DFT (PBEsol) predicts that LuAgSn (P6₃mc) (on the lattice of ScAgSn) has a density of states within about 0.2 eV of the Fermi level of 0.175 states/eV per atom, a Drude plasma energy (mean over directions) of 2.578 eV, a Drude plasma energy (in the basal plane) of 2.890 eV, a resistivity times mean free path, ρλ (mean over directions) of 46.49 10⁻¹⁶ Ω m², a resistivity times mean free path, ρλ (in the basal plane) of 38.01 10⁻¹⁶ Ω m² and a resistivity times mean free path, ρλ (along c) of 83.98 10⁻¹⁶ Ω m².